Calculated properties

| formula | space group | system | theory | remark | net spin moment [Bohr magnetons per atom] |
|---|---|---|---|---|---|
| La₂Rh₄FeSb₃ | P4̄m2 | - | HSE03 | - | 0.3 |
| Hf₃FeIr₂ | P4/mmm | -2.4% biaxial strain parallel to (001) | PBEsol+SOC | doubtful | 0.1 |
| Ti₅Al₃ | I4/mcm | - | PBEsol | - | 0.3 |
| FeGaI6 | Cm | at 2 GPa | mTASK | - | 0.6 |
| Eu3SnZnTe5 | R3m | -1.5% biaxial strain in the (0001) plane | HSE06 | - | 2.1 |
| ScHf₂Fe₉ | R3̄m | +4.5% biaxial strain parallel to (0001) | PBEsol | - | 1.3 |
| Fe₈CoNi | P3m1 | - | rMS-RPBEl | - | 2.4 |
| La₄TiAsTe₂ | P2/m | - | HSE06 | - | 0.6 |